DFT results

Crystal & Symmetry & System & Theory & Remark & Result \\
\hline
alpha-quartz SiO$_2$ & P3$_2$21 & ($\mathrm{P_{Si}}$–$\mathrm{C_{O}}$) defect complex, charge 0, spin 1/2, about C1 symmetry, nucleus: Si with 3 O at 1.62 to 1.63 Å and 1 C at 1.77 Å, 1.77 Å from the atom with the most spin & HSE06 & - & Voronoi spin population of the atom 0.022 electrons; N$_s$↑ − N$_s$↓ in the atom's PAW sphere -0.005 electrons; integrated p spin density inside the atomic PAW sphere -0.003 electrons; N$_d$↑ − N$_d$↓ in the atom's PAW sphere 0.010 electrons \\
diamond cubic Si & Fd-3m & interstitial Os, charge -1, spin 1/2, about D2d symmetry, nucleus: Si with 4 Si at 2.35 to 2.36 Å, 5.95 Å from the atom with the most spin, mean of 8 alike & PBEsol on HSE06 geometries & - & Voronoi spin population of the atom 0.007 electrons \\
4H-SiC & P63mc & B on C's site next to interstitial O, 4H polytype, charge 0, spin 1/2, on the hexagonal site of C, about Cs symmetry, nucleus: Si with 1 O at 1.85 Å, 3 C at 1.86 to 1.91 Å and 1 B at 2.09 Å, 2.09 Å from the atom with the most spin & DD-PBE0 on HSE06 geometries & this charge is never the stable one & Voronoi spin population of the atom 0.140 electrons \\
monoclinic HfO$_2$ & - & $\mathrm{B_{i}}$, charge 0, spin 1/2, about C1 symmetry, nucleus: Hf with 7 O at 2.04 to 2.24 Å, 3.22 Å from the atom with the most spin & PBEsol on HSE06 geometries & this charge is never the stable one & Voronoi spin population of the atom 0.013 electrons \\